Simulation summary

MACE-MPA-0 (machine-learned potential) run on La4Co2Zn3 (P2/m) finished: average volume per atom = 23.6 Å³ per atom